HSE06-D3//r²SCAN+rVV10 predicts that MeSO3H adsorbed on amorphous HfO2 with 6.7 OH per nm² (coverage 0.84 per nm², intact) (remark: not checked against measurements; one small patch, and a learned potential made the glass; at best metastable, as a reacted form is lower in r2SCAN+rVV10) has an adsorption energy (negative if bound) of -1.35 eV.

RPBE//rev-vdW-DF2 predicts that Ru(chd)(CO)3 adsorbed on Ru(0001) (chd: 1,3-cyclohexadiene) (remark: the same calculation in rev-vdW-DF2 missed its lab check) has an adsorption energy E_ads (negative = bound) of -1.20 eV and a formation energy relative to Ru(s), CH4(g), H2O(g) and H2(g) of 11.79 eV.

r²SCAN+rVV10 predicts that F2 adsorbed on dehydrated a-SiO2 with strained, exposed Si sites and a free OH density of 1.4 nm⁻² (coverage 0.69 per nm², intact) (remark: this method missed its lab check; one small patch, and a learned potential made the glass; the surface is metastable, as it has a lower form; at best metastable, as a reacted form is lower in r2SCAN+rVV10) has an adsorption energy (negative if bound) of -0.29 eV.

r²SCAN+rVV10 predicts that PCl3 on clean Si(100)-p(2×2) with buckled dimers (coverage 0.85 per nm², intact) (remark: this method missed its lab check; at best metastable, as a reacted form is lower in r2SCAN+rVV10) has an adsorption energy (negative if bound) of -1.10 eV.